Calculated properties

## magnesium germanium arsenide (MgGeAs2) (space group I-42d)
LAK results
formation energy per atom: -0.34 eV/atom

## TiTeS (space group Cm)
HSE06+D3(BJ) results
formation energy per atom: -1.08 eV/atom

## Pb3GeSSe3 (space group Cm)
vdW-DF3-opt1 results
remark: doubtful: it includes the strain energy of another functional's geometry
formation energy per atom: -0.49 eV/atom

## Ti3Ir2NiAl3 (space group P-62m)
optPBE-vdW results
formation energy per atom: -0.81 eV/atom

## barium metasilicate (BaSiO3) (space group P2_12_12_1)
DFT (PBEsol) results
formation energy per atom: -3.05 eV/atom
lab value: formation enthalpy -1618 kJ/mol (298 K)

## Hf2TiVN (space group P4/mmm)
HSE06 hybrid DFT results
formation energy per atom: -0.69 eV/atom

## GaAl2PSb2 (space group P3m1)
DFT (PBEsol) results
formation energy per atom: -0.14 eV/atom

## Ti4RuIrSi4 (space group C2/m)
r2SCAN meta-GGA results
formation energy per atom: -0.82 eV/atom

## Ca2AuCuP2 (space group P-6m2)
HSE06 hybrid DFT results
formation energy per atom: -0.93 eV/atom

## CuScSe2 (space group I-42d)
r²SCAN+SOC results
formation energy per atom: -1.14 eV/atom

## SrSnTeO6 (space group P312)
DFT-LDA results
remark: doubtful: it includes the strain energy of another functional's geometry
formation energy per atom: -2.17 eV/atom

## IrNiCu2 (space group P4mm)
HSE06 hybrid DFT results
formation energy per atom: 0.15 eV/atom

## ReAlSn (space group I4mm)
SOGGA results
formation energy per atom: -0.08 eV/atom

## In2Te (space group P-3m1)
RPA@r²SCAN results
formation energy per atom: -0.23 eV/atom
lab value: In2Te (phase not stated): formation enthalpy -19 kcal/mol, or -0.275 eV/atom (298 K)

## AuSn2Bi3 (space group Cc)
r²SCAN+rVV10 results
formation energy per atom: 0.15 eV/atom

## GaAl2N2P (space group P2_1)
r2SCAN meta-GGA results
formation energy per atom: -0.96 eV/atom